First-principles data

At the r2SCAN+rVV10 level, a regular Si-O bond near the interface of HfO2/nitrided SiO2 on Si(001) (1.4 Å into the amorphous SiO2 from interface 2, the first interface of SiO2 with HfO2, total charge 0, reaction: among the atoms of Si-O + a free H atom, a step that breaks Hf-O and Hf-O and forms Hf-O, Hf-O, Hf-O and O-H) (remark: one path at one site in one model; may include a change elsewhere in the stack; not checked against measurements) shows an E_initial (ref. neutral site + isolated H atom) of -0.19 eV.
At the DFT (r2SCAN) level, an O vacancy near the interface of SiO2 on the polar faces of GaN (1.1 Å into the amorphous SiO2 from interface 2, the N face, (000-1), of GaN against SiO2, total charge 0, reaction: Si-Si + a free H atom → Si• + H-Si, or a bridge of H) (remark: one path at one site in one model; not checked against measurements) shows an E_initial (ref. neutral site + isolated H atom) of -0.08 eV, an energy of the TS with respect to the neutral site alone and an isolated hydrogen atom of 0.40 eV and a relative energy of the final state, neutral site plus free H atom as reference of -1.27 eV.